Computed values

HSE06 on r²SCAN+rVV10 geometries run on unsupported (001) nanosheet comprising 6 cationic layers of m-ZrO2 (P21/c), surface loading of 3 H2O for every 27 Å² of each face (remark: not checked against measurements; sensitive to the arrangement of H) finished: absolute value of the vacuum-level discontinuity across the film = 0.00 eV, ionization potential change ΔI compared with the bare slab (bulk valence band top to vacuum level, both faces averaged) = -1.52 eV
HSE06 run on V_Si near the Al2O3/Si(001) interface, interface 1: upper (001) face of Si next to Al2O3, distance into Si: 4.6 Å, site coordination: 4 Si (remark: one site in one model; one charge is only metastable; a nearby site is lower; a lower state of another sort isn't counted; not converged with the cell's size; this method missed its lab check) finished: +2/+1 trap level above the silicon valence band edge = -0.22 eV, depth of the (+2/+1) transition level below the Si conduction band edge = 1.35 eV, thermodynamic charge-state transition energy (+2/+1) measured from the valence band top of amorphous Al2O3 = 1.98 eV, conduction band minimum of amorphous Al2O3 minus the (+2/+1) charge transition level = 3.46 eV
r2SCAN run on wurtzite GaN with Be on 12.5% of the cation sites and Ge on 12.5% of the cation sites, stress-free, one quasi-random Ga36Be6Ge6N48 cell (remark: the same calculation in r2SCAN+rVV10 missed its lab check) finished: electronic dielectric constant in the basal plane = 5.34, optical dielectric constant along the c-axis = 5.54
HSE06 run on α-Al2O3, La-for-Al substitution complexed with a Zr-for-Al substitution (LaAl–ZrAl), charge -1, spin 1, about C1 symmetry, nucleus: Al with 6 O at 1.83 to 2.03 Å, 3.53 Å from the atom with the most spin (remark: the isotropic part lacks core polarization) finished: a_iso(²⁷Al) = 10.8 MHz, b(²⁷Al) = (A∥ − A_iso)/2 = 0.64 MHz
r²SCAN+rVV10 run on Si2N2O glass, reaction Si-O + CH3OH → Si-OCH3 + H-O of one molecule with one Si-O bond, reactant complex at a single typical site: bond length 1.64 Å, Si under attack with 1 O and 3 N neighbors, departing O with 2 Si neighbors and a bond angle of 128° (remark: a learned potential made the glass; other bonds change too) finished: QTAIM charge of the attacked Si center = 3.13 e, QTAIM charge of the leaving O atom = -1.64 e, Bader effective charge of the O atom originating from the molecule = -1.30 e, Bader charge q(H) of the transferred atom = 0.66 e
ωB97M-V/C-PCM//B3LYP-D4 run on the aqueous cleavage of the Si-O bond of Si(OH)3-OB(OH)3⁻ (a cluster model of borosilicate glass) by HF2⁻ with NH4⁺, 3 further explicit waters, etchant at 1 mol/L, its parts already together, associative path (remark: this method missed its lab check; the change with temperature is unreliable) finished: log10 of the Eyring rate constant per bond (s⁻¹) at 80 °C and 1 M preassociated etchant = 5.9
HSE06 run on beta-CSi, Co-for-Si substitution (CoSi), 3C polytype, charge 0, spin 1/2, about Cs symmetry, nucleus: Si with 4 C at 1.86 to 1.89 Å, 3.13 Å from the atom with the most spin (remark: the isotropic part lacks core polarization) finished: ²⁹Si A-tensor principal component of least magnitude = -20.8 MHz, intermediate-magnitude principal value of the ²⁹Si hyperfine tensor = -21.5 MHz, largest-magnitude principal value of the ²⁹Si hyperfine tensor = -26.3 MHz
r²SCAN molecular dynamics run on H/W(110) at a coverage of 21.2 atoms/nm², recoil ejection of W from the surface, kick along the outward normal to the W atom, which has 10 W-W and 4 W-H bonds to the surface and lies 1.21 Å below the highest atom, 0.85 nm² cell at 0 K, one trajectory after a recoil of 10.82 eV, the departing fragment being the kicked atoms with any ligands that hung on them, less any that have broken away finished: peak retarding force on the leaving fragment = 3.89 eV/Å, fragment rise at F_max = 2.26 Å